HfSnS4 (P2/m), sheet, 1 layer; r2SCAN+rVV10; valence band maximum below the vacuum level: 6.92 eV
Be-Ta-Ga compound BeTa3Ga (Cmmm, No. 65); DFT-PBE (remark: doubtful: it includes the strain energy of another functional's geometry); formation enthalpy: -0.22 eV atom⁻¹